Task: estimate the r2SCAN+rVV10 result for BaSe3 (Pc) (at 300 K).
Answer: lattice thermal conductivity within one 100 nm grain (a) 0.46 W/(m K), lattice thermal conductivity within one 100 nm grain (b) 0.42 W/(m K) and lattice thermal conductivity within one 100 nm grain (c) 0.42 W/(m K)

Task: estimate the r2SCAN+U result for ZnFeC2O6 (P-1) (for T = 600 K).
Answer: lattice thermal conductivity within one 100 nm grain (a) 2.9 W/(m K), lattice thermal conductivity within one 100 nm grain (b) 2.9 W/(m K) and lattice thermal conductivity within one 100 nm grain (c) 2.5 W/(m K)

Q: What does r2SCAN+U+rVV10 give for FeKBr3 (Pnma) (for T = 300 K)?
A: The lattice thermal conductivity within one 100 nm grain (a) is 0.60 W/(m K), the lattice thermal conductivity within one 100 nm grain (b) is 1.4 W/(m K) and the lattice thermal conductivity within one 100 nm grain (c) is 0.53 W/(m K).

Q: What does r2SCAN+rVV10 give for PdSe6Br2 (P-1) (for T = 300 K)?
A: The lattice thermal conductivity within one 100 nm grain (a) is 0.59 W/(m K), the lattice thermal conductivity within one 100 nm grain (b) is 1.0 W/(m K) and the lattice thermal conductivity within one 100 nm grain (c) is 1.1 W/(m K).

Q: What does DFT-r2SCAN give for K2ZrI6O18 (R-3) (for T = 300 K)?
A: The lattice thermal conductivity within one 100 nm grain (a) is 1.1 W/(m K), the lattice thermal conductivity within one 100 nm grain (b) is 1.1 W/(m K) and the lattice thermal conductivity within one 100 nm grain (c) is 1.1 W/(m K).

Task: estimate the r2SCAN+U result for ZnMnCr2O6 (R3) (at 300 K).
Answer: lattice thermal conductivity within one 100 nm grain (a) 7.2 W/(m K), lattice thermal conductivity within one 100 nm grain (b) 7.2 W/(m K) and lattice thermal conductivity within one 100 nm grain (c) 6.4 W/(m K)

Q: What does r2SCAN+U give for langasite-type NbFe3Ba3Si2O14 (for T = 300 K)?
A: The lattice thermal conductivity within one 100 nm grain (a) is 1.4 W/(m K), the lattice thermal conductivity within one 100 nm grain (b) is 1.4 W/(m K) and the lattice thermal conductivity within one 100 nm grain (c) is 2.2 W/(m K).

Task: estimate the r2SCAN+rVV10 result for Ga2Te2S (Cc) (at 300 K).
Answer: lattice thermal conductivity within one 100 nm grain (a) 2.2 W/(m K), lattice thermal conductivity within one 100 nm grain (b) 2.1 W/(m K) and lattice thermal conductivity within one 100 nm grain (c) 2.7 W/(m K)

Task: estimate the DFT-r2SCAN result for MgCu2SiTeSe3 (Cm) (for T = 600 K).
Answer: lattice thermal conductivity within one 100 nm grain (a) 1.2 W/(m K), lattice thermal conductivity within one 100 nm grain (b) 1.4 W/(m K) and lattice thermal conductivity within one 100 nm grain (c) 1.1 W/(m K)

Task: estimate the DFT-r2SCAN result for AgBa2TeO6 (I4/m) (for T = 300 K).
Answer: lattice thermal conductivity within one 100 nm grain (a) 2.3 W/(m K), lattice thermal conductivity within one 100 nm grain (b) 2.3 W/(m K) and lattice thermal conductivity within one 100 nm grain (c) 1.3 W/(m K)

Q: What does DFT-r2SCAN give for KSi (I41/acd) (for T = 300 K)?
A: The lattice thermal conductivity within one 100 nm grain (a) is 0.62 W/(m K), the lattice thermal conductivity within one 100 nm grain (b) is 0.62 W/(m K) and the lattice thermal conductivity within one 100 nm grain (c) is 0.55 W/(m K).

Task: estimate the r2SCAN+rVV10 result for CaBi2S4 (Pnma) (at 300 K).
Answer: lattice thermal conductivity within one 100 nm grain (a) 0.91 W/(m K), lattice thermal conductivity within one 100 nm grain (b) 2.0 W/(m K) and lattice thermal conductivity within one 100 nm grain (c) 0.77 W/(m K)

Q: What does r2SCAN+U give for NiCo(TeO3)2 (C2) (at 300 K)?
A: The lattice thermal conductivity within one 100 nm grain (a) is 2.5 W/(m K), the lattice thermal conductivity within one 100 nm grain (b) is 1.2 W/(m K) and the lattice thermal conductivity within one 100 nm grain (c) is 2.0 W/(m K).

Q: What does DFT-r2SCAN give for Cr2Se3 (P-31c) (for T = 600 K) (remark: metallic, and in good metals electrons carry most of the heat; the lattice part leaves out scattering by electrons, so may be too high)?
A: The lattice thermal conductivity within one 100 nm grain (a) is 2.9 W/(m K), the lattice thermal conductivity within one 100 nm grain (b) is 2.9 W/(m K) and the lattice thermal conductivity within one 100 nm grain (c) is 1.6 W/(m K).

Task: estimate the DFT-r2SCAN result for La2SeSF2 (P4mm) (at 300 K).
Answer: lattice thermal conductivity within one 100 nm grain (a) 2.7 W/(m K), lattice thermal conductivity within one 100 nm grain (b) 2.7 W/(m K) and lattice thermal conductivity within one 100 nm grain (c) 2.2 W/(m K)

Task: estimate the DFT-r2SCAN result for SrSO3 (P21/m) (at 600 K).
Answer: lattice thermal conductivity within one 100 nm grain (a) 1.4 W/(m K), lattice thermal conductivity within one 100 nm grain (b) 1.2 W/(m K) and lattice thermal conductivity within one 100 nm grain (c) 1.0 W/(m K)

Task: estimate the r2SCAN+U result for MnMgP4O12 (C2/c) (for T = 300 K).
Answer: lattice thermal conductivity within one 100 nm grain (a) 1.4 W/(m K), lattice thermal conductivity within one 100 nm grain (b) 1.7 W/(m K) and lattice thermal conductivity within one 100 nm grain (c) 1.4 W/(m K)

Task: estimate the DFT-r2SCAN result for CuGd2RbS4 (Cmcm) (for T = 300 K).
Answer: lattice thermal conductivity within one 100 nm grain (a) 3.2 W/(m K), lattice thermal conductivity within one 100 nm grain (b) 1.4 W/(m K) and lattice thermal conductivity within one 100 nm grain (c) 1.6 W/(m K)

Task: estimate the DFT-r2SCAN result for SnMgCa (P4/nmm) (for T = 300 K).
Answer: lattice thermal conductivity within one 100 nm grain (a) 3.4 W/(m K), lattice thermal conductivity within one 100 nm grain (b) 3.4 W/(m K) and lattice thermal conductivity within one 100 nm grain (c) 2.4 W/(m K)

Q: What does DFT-r2SCAN give for Zn2Ge2AsP3 (C2) (at 600 K)?
A: The lattice thermal conductivity within one 100 nm grain (a) is 5.3 W/(m K), the lattice thermal conductivity within one 100 nm grain (b) is 5.3 W/(m K) and the lattice thermal conductivity within one 100 nm grain (c) is 5.7 W/(m K).

Task: estimate the r2SCAN+rVV10 result for Ba2Sn3S8 (C2/m) (at 600 K).
Answer: lattice thermal conductivity within one 100 nm grain (a) 0.88 W/(m K), lattice thermal conductivity within one 100 nm grain (b) 0.90 W/(m K) and lattice thermal conductivity within one 100 nm grain (c) 1.2 W/(m K)

Task: estimate the r2SCAN+U result for SrCo2As2O8 (R-3) (for T = 300 K).
Answer: lattice thermal conductivity within one 100 nm grain (a) 1.3 W/(m K), lattice thermal conductivity within one 100 nm grain (b) 1.3 W/(m K) and lattice thermal conductivity within one 100 nm grain (c) 1.0 W/(m K)

Task: estimate the DFT-r2SCAN result for double perovskite RuTbSr2O6 (for T = 300 K).
Answer: lattice thermal conductivity within one 100 nm grain (a) 2.3 W/(m K), lattice thermal conductivity within one 100 nm grain (b) 2.3 W/(m K) and lattice thermal conductivity within one 100 nm grain (c) 2.3 W/(m K)

Q: What does r2SCAN+rVV10 give for Ga2BaSe4 (I422) (for T = 300 K)?
A: The lattice thermal conductivity within one 100 nm grain (a) is 1.0 W/(m K), the lattice thermal conductivity within one 100 nm grain (b) is 1.0 W/(m K) and the lattice thermal conductivity within one 100 nm grain (c) is 4.0 W/(m K).